Simulation summary

r²SCAN gives Rb2WMo2O10 [P212121, #19] a magnetic moment of 0.0 Bohr magnetons per atom.